Calculated properties

At the r²SCAN-D4//ωB97X-D3(BJ) level, the post-reactive complex in the gas-phase abstraction reaction of H atoms with RhF$_6$ to give RhF$_5$ and HF (2S+1 = 3) (remark: not checked against measurements) shows an enthalpy minus the summed enthalpies of the isolated reactants, all at 298 K of -371.4 kJ/mol. At the HSE level, a Cu$_{\mathrm{Hf}}$ center in zircon-type HfO$_4$Si (most favourable atomic arrangement for each defect charge) (remark: the supercell may bias an open shell's anisotropy; not checked against measurements) shows a ΔE$_f$ (q = -2, E$_F$ = E$_{VBM}$) at a hydrostatic volume change ΔV/V$_0$ = -1.5% of 10 meV, a ΔE$_f$ (q = -2, E$_F$ = E$_{VBM}$) at a hydrostatic volume change ΔV/V$_0$ = +1.5% of -34 meV, an E$_{form}$(ε$_{biax}$ = -2%) − E$_{form}$(ε$_{biax}$ = 0), (001) plane, q = -2, E$_F$ = E$_V$ of -237 meV, an E$_{form}$(ε$_{biax}$ = +2%) − E$_{form}$(ε$_{biax}$ = 0), (001) plane, q = -2, E$_F$ = E$_V$ of 68 meV, a formation enthalpy change of the defect in charge state -2 with uniaxial loading along [100] to -1% strain, preferred orientation, Fermi energy at the valence-band edge of -59 meV and a formation enthalpy change of the defect in charge state -2 with uniaxial loading along [100] to +1% strain, preferred orientation, Fermi energy at the valence-band edge of 10 meV. At the rev-vdW-DF2 level, the dissociation of SiI$_3$N(C(CH$_3$)(NCH$_3$))(CH$_3$)* into Me-amd* and SiI$_3$* on the Ni-terminated δ-Ni$_2$Si(100) surface (axes b < a < c) (Me-amd: N,N'-dimethylacetamidinate) (remark: not checked against measurements; a lower, chelated state may have been missed) shows an energy change of the surface reaction, each species adsorbed on its own of -1.75 eV. At the ωB97M-V//ωB97X-D3(BJ) level, the gas-phase dissociation SnCl2(PMe3)⁻ → SnCl2⁻ + PMe3 (remark: not checked against measurements) shows a dissociation energy (T = 0 K) of 0.26 eV. At the r²SCAN ΔSCF level, an In atom (with a share of the trapped electrons; neighbours O at 2.14, 2.15, 2.19, 2.25 and 2.41 Å; nearest metal In at 2.85 Å; 1.7 Å from the defect) at an O vacancy (charge 0; the missing O was bonded to 2 In, 1 Ga and 1 Zn; nearest metals In at 1.5 Å, In at 1.7 Å, Ga at 2.3 Å, Zn at 2.9 Å and Ga at 3.4 Å) in non-crystalline In–Ga–Zn oxide with [In]:[Ga]:[Zn] = 3:1:2 (remark: not checked against measurements; a learned potential made the glass; includes a lasting rearrangement of the glass) shows an In 3d XPS binding energy shift vs. the mean over In atoms in the defect-free film of -0.30 eV. According to HSE06-D3(BJ)//r²SCAN+rVV10, dicarbonyl(cyclopentadienyl)(ethyl)ruthenium adsorbed on Si(100)-(2×1):H with one H per dimer atom (in-plane cell area 1.18 nm²) (remark: not checked against measurements) has a molecular adsorption energy (negative if bound) of -0.63 eV. At the GGA-PBEsol level, a lone Pt adatom on a coherently strained 2 ML Pt overlayer on Ir(111) (remark: not checked against measurements; the added element's arrangement is assumed) shows a hopping barrier along the easiest diffusion direction of 0.255 eV. According to HSE, t-ZrO$_2$:Nd (P42/nmc) with 6.25% Nd on the cation sublattice and 1.56% charge-compensating V_O on the O sublattice (no applied stress, one SQS realization with cell contents Zr$_{30}$Nd$_2$O$_{63}$) (remark: the same calculation in r2SCAN+rVV10 missed its lab check; the cell is held, and may deform if free) has a ⟨ε^S⟩, static relative permittivity of 45.2, a smallest principal value of ε$_r$^S (static) of 22.2, an intermediate principal component of the static permittivity tensor (clamped) of 50.4 and a maximum principal static dielectric constant, strain-clamped of 62.9. According to ωB97M-V//ωB97X-D3(BJ), the gas-phase dissociative ionization e⁻ + HfCpMe3 → HfCpMe2⁺ + CH3 + 2 e⁻ (remark: not checked against measurements) has a 0 K thermochemical threshold energy of 9.35 eV. According to HSE06 ΔSCF on r²SCAN+rVV10 geometries, a Cl atom (in ClH2Si; bonded to Si, and to Zr of the surface) of reacted SiH2Cl2 (split into ClH2Si (on O and Zr) and Cl (on Zr)) on bare (-111) surface of monoclinic ZrO$_2$ (surface coverage 0.75 nm⁻²) (remark: not checked against measurements; other products may be lower) has a Cl 2p3/2 binding energy shift relative to Cl bonded to Si in gas-phase SiH$_2$Cl$_2$ of -1.23 eV. According to PBEsol + Kubo-Greenwood, randomly placed P atoms on Si sites in TiSi2 [Fddd] (11.9 per 100 lattice sites, or 18% of the Si sites, atoms at rest, averaged over directions) (remark: not checked against measurements; over 15% unsure, as the sampled cells differ; the extrapolation to zero broadening is over 20% unsure) has an electrical resistivity in the T → 0 limit of 16.9 μΩ-cm and a concentration-normalised residual resistivity of the defects of 1.4 μΩ cm per % of sites. According to r²SCAN+rVV10, a Ga dangling bond back-bonded to three N atoms near the Al$_2$O$_3$/Al$_{0.25}$Ga$_{0.75}$N(0001) interface (0.9 Å into the Al0.25Ga0.75N from interface 1, the Ga face, (0001), of Al0.25Ga0.75N against Al2O3, total charge 0, reaction: Ga-H + H′2 → Ga-H′ + HH′) (remark: one path at one site in one model; not checked against measurements) has an energy of the reaction's starting structure, taking the isolated uncharged passivated site plus H$_2$ in vacuum as zero of 0.77 eV, a TS energy vs. isolated neutral passivated site + H$_2$(g) of 1.87 eV and an E$_{FS}$ relative to isolated neutral passivated site + H$_2$(g) of 0.40 eV.